HSE06-D3(BJ)//r2SCAN+rVV10 gives an inhibitor layer of (diethylamino)trimethylsilane (bound by SiMe3(NEt2) + H* → SiC3H9* + C4H11N) on a-SiO₂ slab with 4.1 surface OH per nm² (slab cell with a surface area of 1.45 nm²) (remark: r2SCAN+rVV10 missed its lab check on layers' densities and losses; one patch of a glass that a learned potential made; the slab has a lower form) a θ_sat, until sites run out or further molecules gain over 0.5 eV less than the first of 2.8 molecules per nm². r2SCAN+rVV10//PBE0-D3(BJ) gives the gas-phase reaction ZrI4 → ZrI3 + I (remark: not checked against measurements) a ΔH_298K of reaction of 331.7 kJ/mol. r2SCAN+rVV10 gives monoclinic (P21/c) HfO2 with N on 6.25% of the anion sites and compensating vacancies on 3.12% of the O sites (stress-free, Hf32O58N4 cell) a mean strain-clamped static permittivity, electronic plus ionic of 17.2, a smallest principal static relative permittivity, strain-clamped of 15.0, an intermediate principal static dielectric constant at constant strain of 18.0 and an ε_max^S (static, largest principal value) of 18.6. HISS gives a single nitrogen vacancy near the interface of fully strained Al₀.₂₅Ga₀.₇₅N on (0001)-oriented GaN (1.6 Å deep in GaN, interface 1, Ga-face (0001) GaN/Al₀.₂₅Ga₀.₇₅N) (remark: one site in one model; shallow levels aren't counted) an equilibrium charge state with EF = E_VBM of GaN of 3 e and a stable charge q at the GaN conduction-band edge Fermi level position of -1 e. PBEsol predicts that zinc interstitial migration in bixbyite indium oxide (path: the lowest for long-range travel, charge +2) (remark: not checked against measurements) has a migration energy barrier of 0.38 eV, a pressure derivative of the migration barrier, dE_m/dP of 5.6 Å³, a lowest slope of migration energy vs. tensile biaxial strain in the (001) plane among hop orientations of -92 meV/%, a strain derivative of the migration barrier for biaxial strain in the (001) plane (tensile positive), maximum over orientations of -20 meV/%, a min. dE_m/dε over orientations (uniaxial stress ∥ [110], tensile ε > 0) of -71 meV/% and a largest (most positive) strain coefficient of the migration energy among orientations, under uniaxial tension along [110] of 45 meV/%. HISS predicts that one N atom replacing one O atom in a-Ga₂O₃ (O site, pre-defect bonds to Ga of 1.83/1.93/1.95 Å, EF = EC, vs. ½N₂ and ½O₂) (remark: a learned potential made the glass; not checked against measurements, and a related check on crystals missed; a single hole may be bound too weakly; one site in one model) has an E^f (q = 0) of 4.78 eV. HSE06 on r2SCAN geometries predicts that an O atom (bonded to 4 In; 2.93 Å from the defect) at an O vacancy holding one H (charge +1; as H on metal; the missing O was bonded to 3 In and 1 Zn; nearest metals Zn at 2.0 Å, In at 2.2 Å, In at 2.5 Å, In at 2.5 Å and In at 3.6 Å) in amorphous In-Ga-Zn-O (In:Ga:Zn = 3:1:2) (remark: such values missed their lab check; a learned potential made the glass) has a ¹⁷O C_Q of 1.54 MHz. LAK with a full core hole on r2SCAN geometries predicts that an O atom (neighbours Ga at 1.88 Å (which has 4 O), Ga at 1.90 Å (4 O), In at 2.24 Å (5 O), Zn at 2.45 Å (5 O)) in amorphous InGaZnO4 (cooled at 3 K/ps) (defect-free, quenched sample 1, 1 eV broadening, energy scale calibrated to ZnO's measured peak) (remark: such values missed their lab check; a learned potential made the glass) has an O K-edge onset energy (σ = 0.25 Mb) of 532.39 eV, an O K-edge XAS centroid (528–548 eV) of 538.62 eV, an O K-edge NEXAFS peak position (1st of 2) of 533.9 eV and a hν at the 2nd of 2 O K-edge absorption maxima of 542.6 eV. DD-PBE0 predicts that substitutional N on the O site in amorphous In-Ga-O (In:Ga = 3:1) (O site, d(O–In) = 2.15, 2.16, 2.17, 2.21 Å in the pristine structure) (remark: a learned potential made the glass; not checked against measurements, and a related check on crystals missed; a single hole may be bound too weakly; one site in one model; includes a lasting rearrangement of the glass) has an effective correlation energy U_eff of -0.29 eV. a collision-limit estimate on r2SCAN-D4//PBE0-D3(BJ) gives the gas-phase reaction BiCl2(OtBu) → BiCl2 + OtBu (remark: not checked against measurements) a log10 of the upper-bound first-order rate constant (s⁻¹) in the high-pressure limit at 200 °C of -7.3, a log10 of the upper-bound first-order rate constant (s⁻¹) in the high-pressure limit at 300 °C of -2.6 and a log10 of the upper-bound first-order rate constant (s⁻¹) in the high-pressure limit at 400 °C of 0.7. r2SCAN ΔSCF on r2SCAN+rVV10 geometries predicts that an N atom (in C6H17HfN2O; bonded to 2 C and Hf; one of 2 alike) of the adsorbed product of the step O-Hf(NEtMe)3* + H2O → O-Hf(NEtMe)2(OH)* + HNEtMe (earlier: Hf(NEtMe)4 binds at O-H and loses NEtMe as HNEtMe) on hydroxylated α-Al2O3(0001), with 15.3 bridging OH per nm² (coverage 0.73 per nm²) (remark: its lab check passed, but had no case like this; the product may have lower forms) has a N 1s core ionization energy (relative to the vacuum level of the surface with no adsorbate, calibrated using one experimental peak) of 401.42 eV. RPBE//r2SCAN+rVV10 gives the ligand transfer O* + CCl4 → O-CCl3* + Cl*, which hands Cl to a top Mg atom (originally bonded to 5 O) on unpassivated MgO(100) surface (A = 1.41 nm² per surface cell) (remark: not checked against measurements; a lower path may exist; a structure isn't fully relaxed; its electronic state is in doubt; the ligand ends on another atom; the saddle may be that of another motion) an Ea from the adsorbed state of 1.54 eV, an ETS − E_separated reactants of 1.82 eV, an activation energy of the reverse reaction of 2.18 eV and an effective activation energy Ea,eff (largest uphill climb from any state to a later one) of 1.82 eV. HSE06 at r2SCAN's lattice predicts that the bismuth–carbon complex (Bi_Si–Cᵢ) in diamond cubic silicon (charge state +1, Cs symmetry) has an average distance between the defect C and its 2 neighbouring Si atoms in a supercell of 64 lattice sites sampled at a single k-point of 1.745 Å. RPBE//rev-vdW-DF2 gives the reaction cyclo[CCCCHCH]* → CCHCHCC* on Ru(10-15) an Ea from the adsorbed reactant of 0.19 eV. HSE06 predicts that chromium at the aluminum position (CrAl) in 2H-aluminum nitride (ground-state structure at each charge state q) (remark: not checked against measurements) has a (+1/0) charge transition level above the VBM at -1.5% hydrostatic volume change of 2.529 eV, a (+1/0) charge transition level above the VBM at +1.5% hydrostatic volume change of 2.445 eV, an ε(+1/0) − E_VBM at -2% biaxial (001) strain of 2.810 eV, an ε(+1/0) − E_VBM at +2% biaxial (001) strain of 2.148 eV, an ε(+1/0) − E_VBM for the lowest-energy orientation under [100] uniaxial stress at -1% strain of 2.526 eV and an ε(+1/0) − E_VBM for the lowest-energy orientation under [100] uniaxial stress at +1% strain of 2.397 eV. RPBE on rescaled rev-vdW-DF2 geometries gives the Mo(111) slab with a single Cu-for-Mo substitution at 0.7 Å depth (remark: the same calculation in rev-vdW-DF2 missed its lab check on pure metals; reference state: run without spin, though it may be magnetic) a segregation energy ΔE_seg referenced to a like site 5.2 Å beneath the surface (negative values favour this site) of -1.02 eV. ωB97X-D3(BJ) predicts that the gas-phase formation of IrCl(CO)₃ and CH₃CHCH₂ from Ir(CH₂CHCH₂)(CO)₃ and HCl by protonolysis has an entropy of reaction at 298 K and 1 bar of 44.2 J/(mol K) and a reaction zero-point energy change ΔE_ZPE of 7.8 kJ/mol. r2SCAN gives a free-standing 1.07 nm thick (111) film of NiAl (Pm-3m) (13 atomic layers, both faces Al-terminated, with 7.1 H atoms/nm² adsorbed in an ordered layer on the top face) (remark: not checked against measurements) a [E(slab + n H) − E(slab) − (n/2) E(H₂)]/n without ZPE of -0.24 eV. PBEsol gives wurtzite AlN with 16.7% Mg and 16.7% Si on the cation sublattice ((0001) film, biaxial strain ε = +1%, one Al₃₂Mg₈Si₈N₄₈ quasirandom cell, no domain walls) (remark: not checked against measurements) a piezoelectric tensor element e33 of 1.72 C/m², a piezoelectric tensor element e31 of -0.56 C/m², a piezoelectric tensor element e15 of -0.27 C/m² and an e31,f of -1.16 C/m². ωB97X-D3(BJ) gives the transition state of the gas-phase ligand exchange Ir(acac)(cod) + SiH2Cl2 → Ir(cod)Cl + SiH2ClOC(CH3)(CHC(CH3)(O)) (singlet path; acac: acetylacetonate, cod: 1,5-cyclooctadiene) a breaking iridium–oxygen bond distance of 2.12 Å, an Ir-O Mayer bond order (breaking bond) of 0.36, a breaking silicon–chlorine bond distance of 2.30 Å, a Si-Cl Mayer bond order (breaking bond) of 0.73, a distance between the Ir and Cl atoms of the bond being made of 2.47 Å and a Mayer bond order of the forming Ir-Cl bond of 0.42. HSE06 gives the aluminum–vacancy complex (AlZn–VZn) in wurtzite zinc oxide (P6₃mc) (charge 0, spin 1/2, about C1 symmetry, nucleus: O with 4 Zn at 1.96 to 1.99 Å, 3.0 Å from the atom with the most spin) a ¹⁷O isotropic hyperfine coupling constant of -4.42 MHz, an axial component of the ¹⁷O hyperfine tensor, (A∥ − A_iso)/2 of -5.77 MHz, an eQV_zz/h at the ¹⁷O nucleus of -0.57 MHz, a ηQ of 0.31, a net spin within the atom's Voronoi cell of 0.031 electrons and a s-orbital spin population in the atom's PAW sphere of 0.001 electrons. rev-vdW-DF2 predicts that Ti(N(CH₃)₂)(NH₃) adsorbed on a (100)-oriented TiN substrate with a mixed N/Ti terminating layer has a nearest-neighbour Ti_ads–N_surf distance of 1.90 Å, a shortest bond between an Ti atom of the adsorbate and an Ti atom of the surface of 2.79 Å, a nearest-neighbour N_ads–Ti_surf distance of 2.30 Å, a max. Ti-N bond length (adsorbate) of 2.21 Å and a max. C-N bond length (adsorbate) of 1.47 Å. HSE06 predicts that Mo on In's site in zinc-blende InAs (F-43m) (remark: a further charge may be stable; this method missed its lab check) has a most positive stable charge state of 1 e and a q_min (lowest stable charge state) of 0.00 e. transition-state theory on r2SCAN+rVV10 predicts that the reaction HfCp(OMe)3 → HfC8H12O3* + H* + H* (in which further bonds part too; HfCp(OMe)3 = (cyclopentadienyl)trimethoxohafnium) on clean (110) surface of tungsten (10 Pa gas pressure, 1.13 nm² cell) (remark: this method missed its lab check on sticking probabilities; other bonds change too; with estimated vibrations) has a log₁₀ of the net reaction rate per surface site (s⁻¹) at 150 °C, side reactions ignored of 4.1, a log₁₀ of the net reaction rate per surface site (s⁻¹) at 250 °C, side reactions ignored of 4.1, a log₁₀ of the net reaction rate per surface site (s⁻¹) at 350 °C, side reactions ignored of 4.1 and a log₁₀ of the net reaction rate per surface site (s⁻¹) at 450 °C, side reactions ignored of 4.0.